Computed values

MnCoAl2 (3 0 1) surface in I4/mmm by DFT-r2SCAN -> γ_surf 1.98 J m⁻²
Co2(CN2)N (1 1 2) surface in P-4m2 by DFT-r2SCAN -> γ_surf 1.01 J m⁻²
GdNi2O4 (3 1 1) surface in Fd-3m by DFT-r2SCAN -> γ_surf 0.96 J m⁻²
MnGe2 (1 0 1) surface in I4/mcm by DFT-r2SCAN -> γ_surf 0.90 J m⁻²
B2 CoAl (1 1 0) surface in Pm-3m by DFT-r2SCAN -> γ_surf 2.39 J m⁻²
HfFeNi4 (3 3 1) surface in F-43m by DFT-r2SCAN -> γ_surf 2.44 J m⁻²
Cu4TeSe5 (1 1 1) surface in Pmmn by DFT-r2SCAN -> γ_surf 0.27 J m⁻²
Rh2NbAl (0 0 1) surface in P4/mmm by DFT-r2SCAN -> γ_surf 2.66 J m⁻²
Sb2Po2Te in R-3m, (0001) surface by r2SCAN+D4 -> γ_surf 0.17 J m⁻²
HgPd3Te4 (0001) surface in P-3m1 by r2SCAN+rVV10 -> γ_surf 0.35 J m⁻²
Sc2Zr2O7 in Amm2, (031) surface by DFT-r2SCAN -> γ_surf 1.06 J m⁻²
Nb10V14GaSn7H2 (1 0 2) surface in Pmmm by DFT-r2SCAN -> γ_surf 1.96 J m⁻²
MnCuP (10-11) surface in P-62m by DFT-r2SCAN -> γ_surf 0.93 J m⁻²
ZnGa2S4 in Fd-3m, (111) surface by DFT-r2SCAN -> γ_surf 0.25 J m⁻²
CsCl-type SrO (1 0 0) surface by DFT-r2SCAN (remark: perhaps lowered by a distortion) -> γ_surf 0.62 J m⁻²
NbVMn4 in F-43m, (210) surface, no spin by DFT-PBEsol -> γ_surf 3.40 J m⁻²
AgCu2AsS4 (2 1 3) surface in I-4 by r2SCAN+rVV10 (remark: may be polar) -> γ_surf 0.51 J m⁻²
Nb3Te4 in P63/m, (10-10) surface by r2SCAN+rVV10 -> γ_surf 0.66 J m⁻²
Ba(O2)3 (1 1 0) surface in C2/c by DFT-r2SCAN -> γ_surf 0.19 J m⁻²
LuCrCoSi2 in P4/nmm, (104) surface by DFT-r2SCAN -> γ_surf 1.97 J m⁻²
chalcopyrite ZnSnAs2 in I-42d, (110) surface by r2SCAN+rVV10 -> γ_surf 0.80 J m⁻²
Co6NiPt (1 1 1) surface in Fm-3m by DFT-r2SCAN -> γ_surf 2.13 J m⁻²
HfCo3 (01-15) surface in R-3m by DFT-r2SCAN -> γ_surf 2.46 J m⁻²
GeS2 (10-10) surface in P3121 by DFT-r2SCAN -> γ_surf 0.36 J m⁻²